{"compound": "H_i in the interface region of HfO2 on In-terminated InAs(001)", "system": "0.8 Å into the amorphous HfO2 from interface 1, the upper cation-terminated (001) face of InAs against HfO2, bonded to 1 O at charge +1, bonded to 1 Hf + 1 In at charge -1", "method": "HSE06", "remark": "one site in one model; shallow levels aren't counted", "stable charge across the gap of InAs [e]": 1}